First-principles data

Crystal & Space group & Theory & Volume [A^3/atom] \\
\hline
VCuBr₂F & P2/m, no. 10 & GGA-PBEsol & 19.6 \\